Computed values

[r2SCAN meta-GGA] (001) AlSb2Ti5 surface (No. 140): specific surface energy = 1.68 J m-2
[r2SCAN meta-GGA] (201) orthorhombic ClNaO4 surface (No. 63): specific surface energy = 0.19 J m-2
[r2SCAN meta-GGA] (112) Ga3Mg2Mn surface (No. 63): specific surface energy = 0.93 J m-2
[r2SCAN meta-GGA] (112) AgF4Na surface (No. 140): specific surface energy = 0.34 J m-2
[r2SCAN meta-GGA] (331) MgS4Zn3 surface (No. 215): specific surface energy = 0.77 J m-2
[r2SCAN meta-GGA] (001) AlFe2Y surface (No. 51): specific surface energy = 1.09 J m-2
[r2SCAN meta-GGA] (310) GaNiTa4 surface (No. 125), NSP calculation: specific surface energy = 2.86 J m-2
[r2SCAN+U] (102) Ba4FeNbO8 surface (No. 14) (remark: perhaps lowered by a distortion): specific surface energy = 0.61 J m-2
[r2SCAN meta-GGA] (011) Ca2Ge3Pd4 surface (No. 64): specific surface energy = 1.02 J m-2
[r2SCAN meta-GGA] (111) OSr2Te surface (No. 129): specific surface energy = 0.39 J m-2
[r2SCAN meta-GGA] Fe2Co2Ge (R-3m), (11-20) surface: specific surface energy = 2.00 J m-2
[r2SCAN+rVV10] (H3O)I (R3m), (01-15) surface: specific surface energy = 0.18 J m-2